First-principles data

## amorphous Ga-Zn oxide (Ga:Zn = 1:5), Zn atom (bonded to 4 O; 3.03 Å from the defect) at interstitial H (charge -1; as H on metal; nearest metals Zn at 1.7 Å, Ga at 1.8 Å, Zn at 2.2 Å, Zn at 3.0 Å and Zn at 3.1 Å)
LAK on r²SCAN geometries results
remark: such values missed their lab check; a learned potential made the glass; usually not the lowest form at this charge
⁶⁷Zn quadrupolar coupling constant C_Q: 14.6 MHz